First-principles data

Q: What does r²SCAN give for an O atom (neighbours Ga at 1.82 Å (which has 4 O), Ga at 1.89 Å (4 O), In at 2.18 Å (6 O); 2.99 Å from the defect) at an O vacancy holding one H (charge +1; as H on metal; the missing O was bonded to 1 Ga and 2 Zn; nearest metals Ga at 1.7 Å, Zn at 2.0 Å, Ga at 3.0 Å, Zn at 3.1 Å and Ga at 3.7 Å) in amorphous InGaZnO4 with a low mass density of 5.53 g cm⁻³ (remark: not checked against measurements; a learned potential made the glass; without the cell's charged background, about 0.2 eV higher per unit of positive charge; with the core hole its sign may differ)?
A: The initial-state chemical shift of the O 1s binding energy from its mean in the defect-free film is 0.18 eV and the initial-state O 1s core-level binding energy shift relative to the same atom in the defect-free structure is 0.27 eV.